## OH-terminated amorphous InGaZnO₄ (6.9 OH nm⁻²), surface Ga atom (bonded to 5 O, and to Cl of the adsorbate; 1.8 Å below the adsorbate-free surface's top heavy atom) beside intact adsorbed MoO2Cl2, coverage 0.86 per nm²
HSE06 ΔSCF on r2SCAN+rVV10 geometries results
remark: its lab check passed, but had no case like this; one small patch, and a learned potential made the glass; the surface is metastable, as it has a lower form; partly dissociated, with a bond stretched by over 18%; its calibration, in a metal, may not carry over; at best metastable, as a reacted form is lower; a bond of the surface opens
Ga 2p3/2 BE (vs. E_vac of the adsorbate-free surface, one-point calibration to experiment): 1122.67 eV